formula & space group & system & functional & remark & principal ⁹¹Zr hyperfine value (smallest in size) [MHz] & principal ⁹¹Zr hyperfine value (middle in size) [MHz] & principal ⁹¹Zr hyperfine value (largest in size) [MHz] \\
\hline
monoclinic ZrO2 & P21/c & Mg on Zr's site next to a vacancy of O, charge -1, spin 1/2, on the O site with 3 Zr at a mean 2.09 Å, about C1 symmetry, nucleus: Zr with 6 O at 2.05 to 2.26 Å, 3.43 Å from the atom with the most spin & HSE & hardly checked against measurements for such a metal; much of the isotropic part may be the PAW potential's error; the isotropic part is numerically unsure by about 3 MHz; the orbital term is left out, and may be large; the isotropic part lacks core polarization & -35.0 & -44.6 & -75.5 \\